1. α-cristobalite SiO2(101) with a single-silanol density of 4.9 nm⁻², reaction O-SiH3* + tBuOH → O-SiH2(OtBu)* + H2 (co-reactant's ligand exchange; following O-H* + SiH3(NiPr2) → O-SiH3* + HNiPr2; the grafted Si is bonded to one O of the surface), computational cell spanning 1.63 nm^2: transition-state theory on HSE06-D3(BJ)//r2SCAN+rVV10 with a ωB97M-V cluster correction (remark: r2SCAN+rVV10 missed its lab check on barriers; a higher saddle may lie on the way) log10 of the rate constant of crossing the barrier in s⁻¹ (from the adsorbed state, 100 °C) -11.0, log10 of the rate constant of crossing the barrier in s⁻¹ (from the adsorbed state, 200 °C) -6.3, log10 of the rate constant of crossing the barrier in s⁻¹ (from the adsorbed state, 300 °C) -3.3, log10 of the rate constant of crossing the barrier in s⁻¹ (from the adsorbed state, 400 °C) -1.2